crystal, space group, functional, volume [Å³ per atom]
ordered Ga0.4Al0.6As, #119, r2SCAN meta-GGA, 22.8